clean InAs(110), recoil ejection of As from the surface, 6.863 eV As recoil perpendicular to and away from the surface, outermost site, 3 As–In surface bonds, cell area 1.57 nm², 0 K, one run by r2SCAN molecular dynamics -> force pulling the As back (at 142.08 fs) 0.42 eV/Å, force pulling the As back (at 178.83 fs) 0.22 eV/Å